Computed values

Formula & Space group & Case & Theory & Remark & Result \\
\hline
molybdenum mononitride & P3m1, trigonal & point defect Cd_Mo, 1 of 18 replaced & DFT-HSE06 & - & substitution energy E_sub 1.9 eV \\
cesium actinium yttrium telluride (Cs2AcYTe4) & Imm2, orthorhombic & - & DFT-HSE06 & doubtful: it includes the strain energy of another functional's geometry & excess enthalpy over a mechanical mixture of P63/mmc CsAcTe2 and P63/mmc CsYTe2 14.30 meV per atom \\